| crystal | symmetry | system | observed | functional | remark | result |
|---|---|---|---|---|---|---|
| Ba2Sb | I4/mmm, tetragonal | - | - | DFT (r2SCAN) | - | cell volume per atom 43.7 A^3/atom |
| Ta2WTi | Fm-3m, cubic | - | - | rSCAN | doubtful | average Fermi velocity 4.641 10⁵ m/s |
| BaSr2CaSe4 | P2/m, monoclinic | -1% uniaxial strain along [100] | - | AM05 | - | cell volume per atom 30.4 A^3/atom |
| TiPtSSe3 | Pm, monoclinic | +0.75% biaxial strain in the (100) plane | - | r²SCAN+D3(BJ) | - | cell volume per atom 21.1 A^3/atom |
| BeCdGeS3O | P1, triclinic | -1% biaxial strain in the (010) plane | - | DFT (r2SCAN) | - | calculated bandgap 2.31 eV |
| BaEu4Y | P4/mmm, tetragonal | on the lattice of BaEu4Ca | - | DFT (PBEsol) | - | mean NN distance 3.732 Å; average distance from the Y site to its 12 nearest neighbors 3.724 Å |
| PbCd3Se3Te | Pmm2, orthorhombic | -1.5% biaxial strain in the (010) plane | - | r²SCAN+rVV10 | - | strain energy 1.889 meV per atom; avg. in-plane stress (+ = tension) -0.603 GPa |
| CoB | P63/mmc | - | - | DFT (PBEsol) | - | density of states N(E) averaged over approximately E_F ± 0.2 eV 0.194 states/eV per atom; average Fermi velocity 5.384 10⁵ m/s; free-carrier plasma energy averaged over all directions 4.349 eV; in-plane Drude plasma frequency 4.132 eV; c-axis unscreened plasma energy 4.755 eV; orientation-averaged ρλ product 14.43 10⁻¹⁶ Ω m² |
| TaNbPt2S6Se2 | Cm | -4.5% biaxial strain in the (001) plane | - | r²SCAN+D3(BJ) | without LO-TO splitting | top zone-centre optical mode 416 cm-1 |
| TiWRuAl3 | Amm2, orthorhombic | - | - | DFT (r2SCAN) | - | ΔE_f -0.41 eV/atom |
| wurtzite InP | P63mc, hexagonal | - | InP (zincblende, F-43m): thermal conductivity 0.7 W/(cm K), or 70 W/(m K) (300 K), thermal conductivity 70 W/(m K) (298 K) | DFT (r2SCAN) | - | lowest Γ-point phonon frequency excluding acoustic modes (imaginary reported as negative) 54.34 cm-1; lattice thermal conductivity at 300 K, averaged over x, y and z 73.27 W/mK; lattice thermal conductivity perpendicular to the c axis at 300 K 74.29 W/mK; c-axis lattice thermal conductivity at 300 K 71.23 W/mK; average κ_L at 300 K (isotopically pure) 73.90 W/mK |
| ZrTiPt2Si2 | P-4m2 | - | - | MACE-MPA-0+D3(BJ) (machine-learned potential) | - | cell volume per atom 17.6 A^3/atom |
| Cu2CoSnSe4 | I-42m, tetragonal | - | - | DFT (r2SCAN) | - | magnetic moment 0.00 μ_B/atom |
| VPt5 | P4/mmm, tetragonal | - | - | hybrid DFT (HSE06) | - | density of states N(E) averaged over approximately E_F ± 0.2 eV 0.823 states/eV per atom |
| TaWV2S8 | P3m1, trigonal | - | - | vdW-DF-cx | - | magnetic moment 0.13 μ_B/atom |
| PbGeSeTe | R3m, rhombohedral | on the lattice of PbSnSeTe | - | hybrid DFT (HSE06) | - | calculated smallest direct gap 1.091 eV |